Simulation summary

At the r2SCAN level, DyPdZn (space group P$\bar{6}$2m) shows a CIE L* of 77, a CIE a* of 6, a b* (CIELAB color) of 4 and a C* of 7.
At the r2SCAN level, LaRh2GeP (space group P4/nmm) shows a mean atomic volume of 17.6 A^3/atom.
According to r2SCAN, Er$_{12}$Re$_5$C$_{15}$ (space group P$\bar{6}$2m) has a ρλ figure of merit along the worst transport axis of 66.6 ×10⁻¹⁶ Ω m² and a spin polarization of the current of 23 %.
According to r²SCAN+rVV10, C$_5$H$_4$N$_4$O (space group P2$_1$/c) has a formation enthalpy of 0.07 eV atom⁻¹.